{"compound": "amorphous Si3N4 with 4.3 NH2 and 4.3 NH per nm²", "system": "WCl5 adsorbed on a full inhibitor layer of acetic acid (bound by AcOH + NH2* → C2H3O2* + NH3; 4.3 per nm²), 1.16 nm² cell", "method": "r²SCAN+rVV10", "remark": "one patch of a glass that a learned potential made; the slab has a lower form", "closest approach of the molecule's W to any inhibitor O atom [Å]": 2.14, "height of the precursor W atom above the topmost heavy atom of the undisturbed layer [Å]": 2.3, "Q_Bader(adsorbate) [e]": -0.08}